Simulation summary

crystal & system & functional & Si(central)–O(leaving) bond length [angstrom] & modulus of the imaginary frequency ω_i [cm-1] & Si-O distance (forming bond) [angstrom] & ∠(forming bond, bond to LG) [degrees] \\
\hline
first transition state in the aqueous cleavage of the Si-O bond of Si(CH3)2(OH)-OH (a cluster model of a low-k organosilicate) by water & 3 further explicit waters, in pure water, associative path; at this point: Si-O forms and 3 H transfers & B3LYP-D4/C-PCM & 1.748 & 314 & 1.854 & 86 \\